First-principles data

Q: What does PBE+D3(BJ) give for a sheet of VS2 (two layers, parallel, S over V)?
A: The net spin moment is 0.29 μB/atom.

Q: What does r2SCAN meta-GGA give for ErThAu2 (space group Pmma) (1 + 1 superlattice)?
A: The net spin moment is 0.67 μB/atom.

Q: What does r2SCAN meta-GGA give for LaCoNiGe<sub>2</sub> (space group #129) (1/1 superlattice) (remark: doubtful)?
A: The net spin moment is 0.25 μB/atom.

Q: What does PBE+D3(BJ) give for a sheet of VPO3 (two layers, turned 180°, O over O) (remark: doubtful: the cells may be in different spin or electronic states, so their differences needn't come from the stated change)?
A: The net spin moment is 0.60 μB/atom.